DFT results

Fe2MnPt5 (I4/mmm) by DFT-PBEsol (remark: not the ground state) → net spin moment 1.43 μB/atom
LaMnSi (P4/nmm), in the unit cell of LaMnGe by WC → net spin moment 0.57 μB/atom [lab value: unstrained LaMnSi (PbFCl type, P4/nmm): saturation moment per atom = 0.08 μB]